compound, symmetry, system, measured, method, remark, result
MoTe2 (molybdenum(IV) telluride), -, "ultrathin sheet, strained -0.8% along both in-plane axes", -, DFT-PBE, -, density of states within about 0.2 eV of the Fermi energy 0.255 states/eV per atom
Na6ZnGa2, R-3m, -, -, DFT-PBEsol, -, density of states within about 0.2 eV of the Fermi energy 0.407 states/eV per atom
Si3C, R3m, P = 20 GPa, -, DFT-r2SCAN, doubtful: it relaxed to a cell whose proportions differ from the given one's by over 8%, density of states within about 0.2 eV of the Fermi energy 0.212 states/eV per atom; average Fermi velocity 9.616 10⁵ m/s
TaW5Mo2, Pm, +2% equibiaxial strain in (010), -, DFT-PBEsol, -, density of states within about 0.2 eV of the Fermi energy 0.435 states/eV per atom; strain energy Es 18.52 meV atom⁻¹; mean in-plane stress (negative in compression) 9.135 GPa
ordered Ge0.2Si0.8C, Cm, "biaxially strained by +4.5% in the (100) plane, cell otherwise fixed", -, GFN1-xTB (tight binding), -, density of states within about 0.2 eV of the Fermi energy 0.071 states/eV per atom; strain energy Es 45.41 meV atom⁻¹; mean in-plane stress (negative in compression) 11.87 GPa
Nb5VN3, Cm, -, -, DFT (LDA), -, density of states within about 0.2 eV of the Fermi energy 0.457 states/eV per atom
MnSnN2, P3m1, -, -, DFT (LDA), -, density of states within about 0.2 eV of the Fermi energy 0.491 states/eV per atom; spin polarization near the Fermi level -29.46 %; maximum spin magnetic moment on a single atom 2.115 Bohr magnetons
CaCu5-type YCu5, -, -, -, revTPSS, "doubtful: the average over energy may be far from the value at the Fermi level itself, and can even change the other way", density of states within about 0.2 eV of the Fermi energy 0.564 states/eV per atom
Ni2GeTi, Pmmn, -, -, DFT-r2SCAN, -, density of states within about 0.2 eV of the Fermi energy 0.484 states/eV per atom
SrHfRu2Si2, P4mm, -, -, DFT (LDA), -, density of states within about 0.2 eV of the Fermi energy 0.696 states/eV per atom
Zr3CN, R3c, "biaxially strained by +3.6% in the (0001) plane, cell otherwise fixed", -, DFT-PBE, -, density of states within about 0.2 eV of the Fermi energy 0.825 states/eV per atom; strain energy Es 50.40 meV atom⁻¹; mean in-plane stress (negative in compression) 13.77 GPa
ordered Ge0.125Si0.875, R3, -, -, GFN1-xTB (tight binding), -, density of states within about 0.2 eV of the Fermi energy 0.118 states/eV per atom
Al2Cu, P4/mmm, -, -, DFT-PBE, -, density of states within about 0.2 eV of the Fermi energy 0.307 states/eV per atom
La2NiS4, I4/mmm, "ε_[001] = -3%, uniaxial", -, DFT-r2SCAN, -, density of states within about 0.2 eV of the Fermi energy 0.547 states/eV per atom; spin polarization near the Fermi level -53.00 %; maximum spin magnetic moment on a single atom 0.936 Bohr magnetons
LaTiO3 (lanthanum titanium trioxide), P3m1, -, "LaTiO3 (orthorhombic, Pnma): ordered moment 0.46 μB (for Ti)", WC, -, density of states within about 0.2 eV of the Fermi energy 0.500 states/eV per atom; spin polarization near the Fermi level 93.25 %; maximum spin magnetic moment on a single atom 0.767 Bohr magnetons
CuSnO2, -, "ultrathin sheet, strained +0.8% along both in-plane axes", -, DFT-PBE, -, density of states within about 0.2 eV of the Fermi energy 0.234 states/eV per atom
NaZn3Al, P6/mmm, on the lattice of NaPt3Al, -, DFT-r2SCAN, doubtful, density of states within about 0.2 eV of the Fermi energy 0.294 states/eV per atom
L12 Fe3Pt, Pm-3m, -, "ordered moment 2.7 μB (ordered fcc, for Fe)", DFT-PBEsol, -, density of states within about 0.2 eV of the Fermi energy 1.151 states/eV per atom; average Fermi velocity 3.164 10⁵ m/s; spin polarization near the Fermi level -40.60 %; maximum spin magnetic moment on a single atom 2.604 Bohr magnetons
Ag2CuSn, Pmm2, P = 20 GPa, -, DFT-PBE, -, density of states within about 0.2 eV of the Fermi energy 0.233 states/eV per atom
SrAg2As2, P4/nmm, -, -, DFT-PBEsol, -, density of states within about 0.2 eV of the Fermi energy 0.292 states/eV per atom
Si4C3Ge, Amm2, "ε_[010] = +1.6%, uniaxial", -, DFT-r2SCAN, -, density of states within about 0.2 eV of the Fermi energy 0.095 states/eV per atom; strain energy Es 2.657 meV atom⁻¹; uniaxial tensile stress (negative in compression) 4.202 GPa
ordered Hf0.5Zr0.5NbN2, P2/m, lattice parameters set to HfTiNb2N4 values, -, DFT-PBE, -, density of states within about 0.2 eV of the Fermi energy 0.332 states/eV per atom
Sr2TiNbO6, P4/mmm, -, -, optB88-vdW, -, density of states within about 0.2 eV of the Fermi energy 0.208 states/eV per atom
Mg4CuO5, I4/mmm, +1% equibiaxial strain in (001), -, DFT-PBEsol, -, density of states within about 0.2 eV of the Fermi energy 0.312 states/eV per atom; strain energy Es 1.549 meV atom⁻¹; mean in-plane stress (negative in compression) 2.879 GPa
ordered In0.5Al0.5Bi, R-3m, "ε_[0001] = +3%, uniaxial", -, DFT (LDA), -, density of states within about 0.2 eV of the Fermi energy 0.600 states/eV per atom; average Fermi velocity 8.144 10⁵ m/s
WCu, R-3m, -, -, DFT-PBE, -, density of states within about 0.2 eV of the Fermi energy 0.616 states/eV per atom; average Fermi velocity 5.647 10⁵ m/s
PdNi2, P-3m1, -, -, DFT-r2SCAN, -, density of states within about 0.2 eV of the Fermi energy 1.240 states/eV per atom; average Fermi velocity 3.015 10⁵ m/s; spin polarization near the Fermi level -75.49 %; maximum spin magnetic moment on a single atom 0.850 Bohr magnetons
K2Au3, Immm, -, -, r²SCAN+D3(BJ), -, density of states within about 0.2 eV of the Fermi energy 0.197 states/eV per atom
CsCl-type PtAl, -, -, -, WC, -, density of states within about 0.2 eV of the Fermi energy 0.330 states/eV per atom; average Fermi velocity 10.11 10⁵ m/s
InPbSi, P6_3/mmc, P = 1 GPa, -, DFT-PBE, -, density of states within about 0.2 eV of the Fermi energy 0.451 states/eV per atom
Si2GeC, P-4m2, "ε_[110] = +1.6%, uniaxial", -, DFT (LDA), -, density of states within about 0.2 eV of the Fermi energy 0.203 states/eV per atom; average Fermi velocity 4.950 10⁵ m/s; strain energy Es 1.660 meV atom⁻¹; uniaxial tensile stress (negative in compression) 2.349 GPa
InB3N2As2, Pmm2, -, -, rVV10, doubtful, density of states within about 0.2 eV of the Fermi energy 0.034 states/eV per atom